Computed values

gaseous Se(NH2)(NEt2), name: amido(diethylamido)selenium by ωB97X-D3(BJ) => distance from central Se to ligand N 1.834 angstrom, θ_N-Se-N 106 °